Calculated properties

reaction Ti(N(CH3)2)3(Cp)* → Ti(cyclo[CCHCHCHCH])(N(CH3)2)3* + H* on Si-terminated C54-TiSi2(111) precovered with 13.2 H per nm², simulation cell of 1.82 nm² in the surface plane by rev-vdW-DF2 (remark: this method missed its lab check on clean surfaces' barriers; the surface itself rearranges; the layer rearranges into a lower form than its reference; the layer has a lower arrangement that the search missed; counts from the reactant's rearranged layer; the top may be too high, as its layer is in a higher form than the reactant's; the search may have missed a lower arrangement of the layer; may include a further rebuilding of the surface) -> activation barrier from the adsorbed reactant 1.08 eV
MgAl2O4 spinel [Fd-3m], Ru on Mg's site by r2SCAN meta-GGA -> distance from the Ru atom to its nearest neighbour, O (charge -1) 2.13 Å, displacement of the Ru atom from the lattice site (charge -1) 0.01 Å, distance from the Ru atom to its nearest neighbour, O (charge -2) 1.97 Å, displacement of the Ru atom from the lattice site (charge -2) 0.72 Å
β-Si3N4(10-10) with 4.5 NH2 and 4.5 NH per nm², band of the symmetric N-C stretch of CH3 bonded to N (3 modes per cell) at the reacting site after the step N-H* + Hf(NMe2)4 → N-Hf(NMe2)3* + HNMe2, 1.3 nm² cell by r2SCAN+rVV10 (remark: the product may have lower forms) -> mean length of the stretching bonds 1.446 Å, Cartesian force constant between the bond's two atoms (along the bond) 20.3 eV/Å², share of the named motion in the band 65 %
ZrO<sub>2</sub> (Pca2₁) doped with Ce at 12.5% of the cation sublattice, ε<sub>xx</sub> = ε<sub>yy</sub> = 0% referred to the polar phase's (111) plane, this phase's own lowest-energy orientation, one SQS realization, Zr<sub>28</sub>Ce<sub>4</sub>O<sub>64</sub> by DFT-LDA (remark: not checked against measurements) -> shortest edge of the pseudocubic cell 5.073 Å, middle edge of the pseudocubic cell 5.097 Å, longest edge of the pseudocubic cell 5.239 Å
the aqueous reaction HF + Ge(GeH3)(OGeH3)3 → GeF(OGeH3)3 + GeH4, undissociated molecules at 1 mol/L in pure water, no explicit solvent by LC-ωPBE-D3(BJ)/SMD//B3LYP-D4 (remark: checked against only a few measurements; the continuum hydrates HF too weakly) -> Gibbs energy of reaction at 25 °C -35.8 kJ/mol
moly disilicide (MoSi<sub>2</sub>) [I4/mmm], chemical (antisite) disorder, chemical long-range order 0.76 (1 ordered, 0 random), spin-polarized from a ferromagnetic start by DFT (PBEsol) (remark: relaxed without spin) -> root-mean-square displacement of the atoms from their lattice sites 0.28 Å, largest principal strain against the perfect crystal at equal volume (in any cell, uncertain by up to 2 points) 2.0 %
gaseous WF6(thf)⁺, doublet, in loosely held pieces, cation of: hexafluoro(tetrahydrofuran)tungsten by ωB97X-D3(BJ) -> Hirshfeld charge on the W atom 1.01 e, least positive Hirshfeld charge on one F atom -0.20 e, most positive Hirshfeld charge on one F atom -0.12 e, Hirshfeld spin population on the W atom 0.00, Hirshfeld spin population on each F atom 0.00
tungstenite (tungsten disulphide) [P6<sub>3</sub>/mmc], defect pair of C substituting for S and C substituting for S, 2H polytype, at the measured lattice, charge -2, D3h symmetry, local vibrational mode: the 5th highest of 5, mostly of atoms other than the defect's C and C, in a phonon gap by r2SCAN meta-GGA -> share of the mode's kinetic energy (on a W 2.03 Å from the defect's C, the highest in share of 3 such) 0.27, share of the mode's kinetic energy (on a W 2.03 Å from the defect's C, the 2nd highest in share of 3 such) 0.26, share of the mode's kinetic energy (on a W 2.03 Å from the defect's C, the 3rd highest in share of 3 such) 0.25
Ge-Ge bond-breaking step in germanium etching by aqueous F⁻ (cluster model Ge(GeH<sub>3</sub>)(OH)<sub>2</sub>-GeH<sub>3</sub>), 1 M etchant, 2 more waters treated explicitly, associative channel by PBE0-D3(BJ)/SMD//B3LYP-D4 (remark: this method missed its lab check) -> Gibbs energy of the product complex relative to the separated reactants (25 °C) 23.8 kJ/mol
reaction Ru(MeCp)2* → Ru(cyclo[C(CH2)CHCHCHCH])(MeCp)* + H* on Ru(0001) precovered with 7.5 NH per nm², simulation cell of 1.59 nm² in the surface plane by harmonic transition-state theory on optB88-vdW//rev-vdW-DF2 (remark: the same calculation in rev-vdW-DF2 missed its lab check on clean surfaces' barriers; the layer has a lower arrangement that the search missed; may be too fast, as any rise to the separated fragments isn't counted) -> log10 of the forward rate constant in s⁻¹ (200 °C) 0.9, log10 of the forward rate constant in s⁻¹ (300 °C) 3.0, log10 of the forward rate constant in s⁻¹ (400 °C) 4.5
bare monoclinic HfO2(-111), band of the symmetric N-C stretch of CH3 bonded to N (mixed with the Si-O stretch of O bonded to two Hf and Si; the higher in wavenumber of 2 such; one mode per cell) at the reacting site after the step SiMe2(NMe2)2 → SiMe2(NMe2)* + NMe2*, 1.3 nm² cell by r2SCAN+rVV10 (remark: not checked against measurements; the product may have lower forms) -> infrared intensity (per cell, field normal to the surface) 130 km/mol
Ga<sub>2</sub>O<sub>3</sub> in the amorphous phase, Ga atom (neighbours O at 1.90, 1.90, 1.95, 1.95 and 1.96 Å; nearest metal Ga at 2.97 Å; 3.22 Å from the defect) at interstitial H (charge +1; as a hydroxyl; nearest metals Ga at 2.5 Å, Ga at 2.5 Å, Ga at 2.7 Å, Ga at 2.9 Å and Ga at 3.1 Å) by r2SCAN ΔSCF (remark: not checked against measurements; a learned potential made the glass; without the cell's charged background, about 0.2 eV higher per unit of positive charge) -> core-level Ga 2p binding-energy shift (relative to its element's mean in the defect-free film) 0.21 eV
Rh(acac)3* on Rh(211) with 10.1 H* per nm², 1.78 nm² cell, acac: acetylacetonate by rev-vdW-DF2 (remark: this method missed its lab check on clean surfaces) -> adsorption energy (negative if bound) -2.13 eV, change in adsorption energy from the clean surface (positive if weaker) 0.69 eV
rutile titania, Ni substituting for Ti, charge -1, spin 1/2, about C2h symmetry, nucleus: Ti with 6 O at 1.86 to 2.01 Å, 3.53 Å from the atom with the most spin, mean of 4 alike by HSE06 hybrid DFT (remark: hardly checked against measurements for such a metal) -> principal ⁴⁷Ti hyperfine value (smallest in size) -0.17 MHz, principal ⁴⁷Ti hyperfine value (middle in size) 0.39 MHz, principal ⁴⁷Ti hyperfine value (largest in size) 0.97 MHz, core-polarization part of the isotropic ⁴⁷Ti hyperfine coupling 0.59 MHz
gaseous SiF3Br, name: bromotrifluorosilane by G0W0@ωB97X-D3(BJ)//ωB97X-D3(BJ) -> binding energy of occupied level 7 (counted from the highest, with levels of like energy grouped) 18.8 eV
reaction tmeda* → CH3N(CH2)CH2CH2N(CH3)CH3* + H* on Al-terminated Ni2Al3(10-11), tmeda: tetramethylethylenediamine by rev-vdW-DF2 (remark: this method missed its lab check) -> activation barrier from the adsorbed reactant 1.29 eV, energy of the transition state relative to the gas-phase reactant -0.37 eV
Ir(111) with no preadsorbed species, band of the antisymmetric deformation of CH3 bonded to Al (2 modes per cell) at the reacting site before the step Cl* + AlMe2* → AlMe2Cl (earlier: AlMe2Cl monomer dissociates at its bond to Cl), lateral cell size 1.0 nm² by rev-vdW-DF2 (remark: not checked against measurements) -> infrared intensity (per cell, field normal to the surface) 0.1 km/mol
Ta<sub>2</sub>AlC [P6<sub>3</sub>/mmc], vacancy-mediated Ni diffusion, substitutional on the Al site, paired with V_Al by optB86b-vdW on r2SCAN geometries (remark: the same calculation in r2SCAN missed its lab check; a lower path may be missing; diffusion in real samples may be far faster) -> activation energy of diffusion with equilibrium vacancies (against bulk Al) 3.70 eV
the first transition state in the aqueous cleavage of the Si-O bond of Si(OH)2-O in the ring Si(OH)2O(SiH2O)3 (a cluster model of SiO2) by HF, 3 further explicit waters, etchant at 1 mol/L, associative path; at this point: Si-F forms and 3 H transfers by B3LYP-D4/C-PCM -> Si-O distance (bond to the leaving group) 1.667 Å, magnitude of the imaginary frequency 100 cm-1, Si-F distance (forming bond) 1.915 Å, angle between the forming bond and the bond to the leaving group 85 degrees
Ge(100)-(2×1), with one OH and one H on each dimer, and every OH on the same side of the row, band of the Ge-O stretch of OH bonded to Ge (3 modes per cell) at the reacting site before the step O-H* + Hf(NEtMe)4 → O-Hf(NEtMe)3* + HNEtMe, 1.3 nm² cell by r2SCAN+rVV10 -> harmonic wavenumber of the band's lowest mode 641 cm-1, harmonic wavenumber of the band's highest mode 663 cm-1
wurtzite ZnO(10-10), fluorinated, F coverage 11.9 nm⁻², etch step HF(g) → F (on 3 Zn) + H (on 1 O), with the surface's O-Zn parted (HF splitting its H-F bond, starting over Zn and O), periodic slab with a lateral area of 1.34 nm² by r2SCAN+rVV10 (remark: not checked against measurements; a higher saddle may lie on the way; a lower path may exist; the saddle covers only a later part of the step; the surface is metastable, as it has a lower form) -> activation barrier (from the start of the path) 0.03 eV, transition-state energy (relative to the separated reactants) -0.88 eV, overall barrier (largest rise from any state to a later one) 0.03 eV
zinc-blende indium(III) phosphide [F-43m], defect pair of Cd substituting for In and a P-on-In antisite, charge -1, atom: P with 3 P at 2.21 to 2.26 Å, part of the defect by HSE06 ΔSCF on r2SCAN geometries (remark: such values missed their lab check, which had only other elements; one k-point can split like atoms by about 0.3 eV) -> core-level P 2p binding-energy shift (relative to the perfect crystal) 1.38 eV
(110)-oriented silicon with hydrogen surface termination outside the reaction site, band of the Si-H stretch of SiH bonded to three Si (2 modes per cell) beside the reacting site before the step AsH3(g) → AsH2* + H* (at two bonded surface atoms (bare Si and bare Si)), lateral cell size 1.3 nm² by r2SCAN+rVV10 -> harmonic wavenumber (intensity-weighted mean) 2141 cm-1, anharmonic wavenumber (Morse estimate) 2060 cm-1, harmonic wavenumber with D in place of H 1539 cm-1
polar orthorhombic (Pca21) HfO<sub>2</sub> with Nd on 6.25% of the cation sites and compensating vacancies on 1.56% of the O sites, film orientation (001), biaxial strain 0%, alloy model: one Hf<sub>30</sub>Nd<sub>2</sub>O<sub>63</sub> SQS, domain state: single, tensor axes: 1 = long axis, 3 = P direction from the fluorite reference by DFT (PBEsol) (remark: not checked against measurements) -> piezoelectric constant d33,f of a clamped film (along its normal) -3.93 pm/V
nickel disilicide (NiSi<sub>2</sub>) [Fm-3m], C1 (fluorite) structure, fully relaxed tensile deformation in the [110] direction by DFT (PBEsol) (remark: not checked against measurements; in r2SCAN an instability sets in before the peak) -> engineering tensile strain at the peak stress 22.5 %
Al(111) surface carrying 7.3 adsorbed iodine atoms per nm², with no termination before adsorption, removal of one surface atom as AlI(g), lateral cell area of 0.83 nm² by rev-vdW-DF2//r2SCAN+rVV10 (remark: not checked against measurements; a rebuilt layer, which a real surface needn't reach; an upper bound) -> removal energy (at the easiest site found, with any ligands taken from the surface) 2.01 eV
hexagonal lanthanum(III) oxide [P-3m1], defect pair of Al substituting for La and N substituting for O, charge +4, at a 4-fold site of O, C1 symmetry, local vibrational mode: the 4th highest of 6 by r2SCAN meta-GGA (remark: its lab check passed, but had no case like this) -> harmonic wavenumber 705 cm-1
a-InGaZnO<sub>4</sub> surface at a coverage of 6.9 OH/nm², band of the W-O stretch of O bonded to Ga and W (mixed with the Ga-O stretch of O bonded to Ga and W; one mode per cell) at the reacting site before the step O-H* + O-WF5* → (O)2WF4* + HF (earlier: WF6 binds at O-H and loses F as HF), lateral cell size 1.2 nm² by r2SCAN+rVV10 (remark: one small patch, and a learned potential made the glass) -> mean length of the stretching bonds 1.797 Å, Cartesian force constant between the bond's two atoms (along the bond) 29.9 eV/Å², share of the named motion in the band 69 %
amorphous Y<sub>2</sub>Si<sub>2</sub>O<sub>7</sub> with one added Co atom, q = +3, E<sub>F</sub> = E<sub>g</sub>/2 above the VBM, average of the lowest-energy sites of all cells by r2SCAN+rVV10 on r2SCAN geometries (remark: not checked against measurements; a learned potential made the glass) -> solution energy (against bulk Co) 3.12 eV, solution energy (against a free Co atom) -1.77 eV
ordinary As-As bond with an additional hydrogen atom close to the interface between an Al<sub>2</sub>O<sub>3</sub> overlayer and As-terminated GaAs(001), top interface Al<sub>2</sub>O<sub>3</sub>/GaAs(001) with As termination, no. 1, 1.0 Å on the GaAs side by TASK (remark: one site in one model; shallow levels aren't counted) -> stable charge across the gap of GaAs -1 e
sphalerite (zinc(II) sulfide), defect pair of Cl substituting for S and H at an interstitial site, charge 0, C2v symmetry, local vibrational mode: the 3rd highest of 4, a bend or wag of H across its bonds to Zn and Zn by HSE06 at r2SCAN's lattice -> harmonic wavenumber (64-site cell, one k-point) 679 cm-1
substitutionally doped 2H-WSe<sub>2</sub> (P63/mmc, Sb on Se, site fraction 6.25%, N_Sb = 2.0×10²¹ cm⁻³), non-SOC calculation, bulk layered phase, ordered array of charge-neutral dopants, undoped lattice constants from r2SCAN+rVV10 by LAK on r2SCAN+rVV10 geometries (remark: not checked against measurements) -> number of free holes per dopant 1